Calculated properties

[r2SCAN meta-GGA] TaPt3 in Pmmn: N(E) within ~0.4 eV of E_F = 0.504 states/eV per atom
[DFT (PBE)] WGe in P213, P substituting for Ge, 25% P: N(E) within ~0.4 eV of E_F = 0.603 states/eV per atom
[DFT (PBEsol)] Ge7Si in R3, rhombohedral, As_Ge (site 2 of 3), 1 in every 28 substituted: N(E) within ~0.4 eV of E_F = 0.243 states/eV per atom
[DFT (PBEsol)] L12 Au3Cu: N(E) within ~0.4 eV of E_F = 0.296 states/eV per atom
[r2SCAN+rVV10] PtNi3Ge2Si2 in Pm, monoclinic: N(E) within ~0.4 eV of E_F = 0.286 states/eV per atom
[rSCAN] ZrTiN2 in R-3m, rhombohedral, W_Zr, W doping level: 25%: N(E) within ~0.4 eV of E_F = 0.412 states/eV per atom
[r2SCAN meta-GGA] NaHgAs in P4/nmm, tetragonal: N(E) within ~0.4 eV of E_F = 0.121 states/eV per atom
[DFT (PBEsol)] ScB2 (scandium diboride) in Cmmm, orthorhombic: N(E) within ~0.4 eV of E_F = 0.294 states/eV per atom, direction-averaged Drude plasma frequency = 5.652 eV, ρ_0λ averaged over transport directions = 9.754 10⁻¹⁶ Ω m²
[GFN1-xTB (tight binding)] Nb2WMoSe8 in Pmm2: N(E) within ~0.4 eV of E_F = 0.551 states/eV per atom
[DFT-LDA] Li4Fe4S4TeSe3 in P3m1: N(E) within ~0.4 eV of E_F = 0.629 states/eV per atom, ΔE_mix vs. P3m1 LiFeSSe and P3m1 LiFeSTe = -4.539 meV/atom
[DFT (PBEsol)] TaW2MoN4 in P3m1: N(E) within ~0.4 eV of E_F = 0.664 states/eV per atom
[r2SCAN meta-GGA] In3AsSbP in Cmc2_1, orthorhombic: N(E) within ~0.4 eV of E_F = 0.388 states/eV per atom
[r2SCAN meta-GGA] HfZr3N4 in Cmmm, orthorhombic: N(E) within ~0.4 eV of E_F = 0.318 states/eV per atom
[DFT (PBEsol)] MoGeSi in I4mm, tetragonal: N(E) within ~0.4 eV of E_F = 0.194 states/eV per atom
[DFT (PBE)] Nb3Al8 in C2/m, Ge substituting for Al (site 2 of 4), 1 in 24: N(E) within ~0.4 eV of E_F = 0.437 states/eV per atom
[RPBE] HfMoC in P3m1, trigonal, O_C, 1 in every 9 substituted: N(E) within ~0.4 eV of E_F = 0.527 states/eV per atom
[DFT (PBE)] IrCo2Ni3Al6 in Fmmm, orthorhombic, Rh_Ni (8-fold site), 1 in every 6 substituted: N(E) within ~0.4 eV of E_F = 0.523 states/eV per atom, degree of spin polarisation around E_F = -0.91 %
[DFT (PBE)] HfZr2TiSi4 in Pm: N(E) within ~0.4 eV of E_F = 0.347 states/eV per atom, Hill shear modulus = 92.90 GPa, Hill-averaged Young's modulus = 229.4 GPa, Poisson's ratio (Hill) = 0.235
[optB88-vdW] Ti3Ta2Nb3C4 in P3m1, trigonal, Cl_C (site 1 of 4), Cl doping level: 25% (remark: doubtful: the average over energy may be far from the value at the Fermi level itself, and can even change the other way): N(E) within ~0.4 eV of E_F = 0.746 states/eV per atom
[DFT-LDA] C40 niobium disilicide, vanadium on the niobium site, V doping level: 16.7%: N(E) within ~0.4 eV of E_F = 0.344 states/eV per atom
[r2SCAN meta-GGA] MgZn2-type ScFe2, Cu_Fe (site 1 of 2), Cu doping level: 12.5%: N(E) within ~0.4 eV of E_F = 0.666 states/eV per atom, degree of spin polarisation around E_F = -29.59 %, total spin magnetic moment of the cell = 11.9 μ_B, maximum local spin moment = 2.348 μ_B
[AM05] MoO3 in Pm-3m, neutral Cu interstitial, 32-atom cell: N(E) within ~0.4 eV of E_F = 0.257 states/eV per atom
[r2SCAN meta-GGA] TaMn2 in P63/mmc: N(E) within ~0.4 eV of E_F = 1.330 states/eV per atom
[PW91] CdTiH3F3 in Pmmm, orthorhombic: N(E) within ~0.4 eV of E_F = 0.131 states/eV per atom, degree of spin polarisation around E_F = 58.33 %, maximum local spin moment = 0.328 μ_B